Computed values

(001)-oriented Ba4Mg(CN2)4F2 surface in P2_1/c, outermost layer BaN2, subsurface C
functional: r²SCAN
outward relaxation of surface N atoms relative to the slab center: -0.15 Å
outward relaxation of surface Ba atoms relative to the slab center: -0.09 Å

Al2Ti5N3 in R-3m, (01-12) surface, ending in Al over Ti, Ti, N and TiN
functional: r²SCAN
outward relaxation of surface Al atoms relative to the slab center: -0.23 Å

(110)-oriented Co8RhS8 surface in Fm-3m, outermost layer half a layer of Co4S4, subsurface Co4RhS4
functional: r²SCAN
outward relaxation of surface Co atoms relative to the slab center: -0.04 Å
outward relaxation of surface S atoms relative to the slab center: 0.04 Å

(010)-oriented Li2Nb4O11 surface in C2/m, outermost layer Li2Nb4O11, subsurface Li2Nb4O11
functional: r²SCAN+rVV10
outward relaxation of surface Li atoms relative to the slab center: -0.95 Å
outward relaxation of surface Nb atoms relative to the slab center: 0.00 Å

(110)-oriented Y2Pt2In surface in P4/mbm, outermost layer half a layer of In, subsurface Y
functional: r²SCAN
outward relaxation of surface In atoms relative to the slab center: -0.13 Å

Y5Co5Ga in Cmcm, (011) surface, ending in Y over YCo2
functional: r²SCAN
outward relaxation of surface Y atoms relative to the slab center: -0.12 Å

(10-2)-oriented ammonium metaarsenite surface in P2_1/c, outermost layer H, subsurface N
functional: r²SCAN+rVV10
outward relaxation of surface H atoms relative to the slab center: -0.07 Å

monoclinic MnSb2S4 in C2/m, (10-2) surface, ending in S over S, S and Sb
functional: r²SCAN+rVV10
outward relaxation of surface S atoms relative to the slab center: 0.14 Å